Computed values

| Crystal | Space group | Theory | Result |
|---|---|---|---|
| YSc2InN4 | P4/mmm | PBEsol | effective mass of electrons 0.09 m_0 |
| Na2Si2O5 (sodium disilicate) | P4/mmm, #123 | PBE0@PBE | calculated Eg 3.71 eV |
| BaCuSnTe4 | I-4, #82 | MS2 | electronic density of states near the Fermi level (within about 0.2 eV) 0.554 states/eV per atom |
| Ba2TiRuO6 | Pmm2, #25 | PBEsol | lattice parameter a 3.967 Å; cell parameter along the b axis 7.999 Å; c 3.968 Å; density 6.851 g/cc; ⟨dNN⟩ 2.141 Å; minimum first-shell distance around Ti 1.961 Å |